{"compound": "3C-SiC", "space_group": "F4̄3m", "system": "Mg interstitial defect, charge +2, no free-carrier scattering, 1e20 defects/cm³", "method": "r2SCAN + T-matrix and Boltzmann transport", "remark": "this method missed its lab check on dopants that give free carriers; the defect's scattering is probably a little low; may not be converged in the phonon mesh", "lattice thermal conductivity at room temperature with defect scattering from force-constant changes only (defect mass neglected) [W m-1 K-1]": 308}